Simulation summary

| Crystal | Case | Theory | Remark | a_iso(⁶⁷Zn) [MHz] | Zn-67 anisotropic HFCC A_dip (A∥ = A_iso + 2A_dip) [MHz] |
|---|---|---|---|---|---|
| α-aluminum(III) oxide | zinc-vacancy pair (Zn_{Al}–V_{Al}), charge -1, spin 3/2, about C1 symmetry, nucleus: Zn with 6 O at 1.93 to 2.18 Å, part of the defect, 4.69 Å from the atom with the most spin | PBEsol on HSE06 geometries | the ground state is unsure; the isotropic part lacks core polarization | -7.84 | 3.19 |
| zinc monoxide | silver-nitrogen pair (Ag_{Zn}–N_{O}), charge 0, spin 1, about C1 symmetry, nucleus: Zn with 3 O at 1.95 to 1.98 Å and 1 N at 1.98 Å, 1.98 Å from the atom with the most spin | r2SCAN on HSE06 geometries | the ground state is unsure; the isotropic part lacks core polarization | -12.8 | 2.14 |